DFT results

Fr₂RbRuF₆ (Fm3̄m) by r²SCAN -> formation energy per atom -2.6 eV per atom
Ba2LaCu2CoO7 (Pmmm) by r2SCAN+U -> formation energy per atom -2.2 eV per atom
HfMoAs (P6̄2m) by r²SCAN -> formation energy per atom -0.7 eV per atom
Ca2Ir2ZnAl (Ibam) by r²SCAN -> formation energy per atom -0.6 eV per atom
Na3LiTi2Se6 (C2/m) by r²SCAN -> formation energy per atom -1.4 eV per atom
KZnPuO₅ (C2/c) by r²SCAN -> formation energy per atom -2.1 eV per atom
Ag2AuZn7 (Cm) by r²SCAN -> formation energy per atom 0.0 eV per atom
Mn2Ru3Ga (Cmmm) by r²SCAN -> formation energy per atom -0.2 eV per atom
LiCaVF₆ (P312) by r2SCAN+U -> formation energy per atom -3.6 eV per atom
Ag8Zn3In2 (P2/m) by r²SCAN -> formation energy per atom 0.0 eV per atom
YCo₂Sb₂ (P4/nmm) by r²SCAN -> formation energy per atom -0.4 eV per atom
LiNpO₂(PO₄) (P1̄) by r²SCAN -> formation energy per atom -2.7 eV per atom
Mg₂HfNbN₄ (P2/m) by r²SCAN -> formation energy per atom -1.4 eV per atom
C₇H₁₂N₆ (P1̄) by r2SCAN+rVV10 -> formation energy per atom 0.0 eV per atom
TiTa₄Nb₄ (I4/mmm) by r²SCAN -> formation energy per atom 0.0 eV per atom
MgNi₂Cu (I4/mmm) by r²SCAN -> formation energy per atom 0.0 eV per atom
ZrTi₂Ni₃PdAs₄ (Pm) by r²SCAN -> formation energy per atom -0.8 eV per atom
Ba₃AgO (C2/m) by r2SCAN+rVV10 -> formation energy per atom -1.1 eV per atom
CoNiZn₄ (Cmmm) by r²SCAN -> formation energy per atom -0.1 eV per atom
Rb₃K₂OsO₆ (C2/m) by r²SCAN -> formation energy per atom -1.5 eV per atom
Mg₃MnO₄ (Cmmm) by r2SCAN+U -> formation energy per atom -2.8 eV per atom
C₁₆H₁₄FeN₂O₄S (P1̄) by r2SCAN+rVV10 -> formation energy per atom -0.2 eV per atom
KCuCrCl6 (C2) by r2SCAN+U+rVV10 -> formation energy per atom -1.4 eV per atom
Ti₆CrSn₂ (P6̄2m) by r²SCAN -> formation energy per atom -0.2 eV per atom
NiPd₂ (I4/mmm) by r²SCAN -> formation energy per atom 0.0 eV per atom
CaLaNi₄ (F4̄3m) by r²SCAN -> formation energy per atom -0.2 eV per atom
LaZnGeF (P4/nmm) by r²SCAN -> formation energy per atom -1.9 eV per atom
CaCoF₅ (P2₁/c) by r2SCAN+U -> formation energy per atom -3.0 eV per atom
LaNiRhSnP (P4/nmm) by r²SCAN -> formation energy per atom -0.9 eV per atom
Nd₂SiO₄Se (Pbcm) by r²SCAN -> formation energy per atom -3.3 eV per atom
TiW₇ (R3̄m) by r²SCAN -> formation energy per atom -0.1 eV per atom
CoGaSn (I4/mmm) by r²SCAN -> formation energy per atom 0.0 eV per atom